Task: estimate the SOGGA11 result for K2HgSe2 (I4/mmm) (remark: doubtful: it includes the strain energy of another functional's geometry).
Answer: formation energy -0.75 eV per atom

Q: What does r2SCAN+SOC give for Pt5Au (P4/mmm) (under biaxial strain of +2.4% in the (001) plane)?
A: The DOS within ~0.2 eV of E_F is 1.205 states/eV per atom and the average of the two in-plane principal stresses (tension taken as positive) is 3.346 GPa.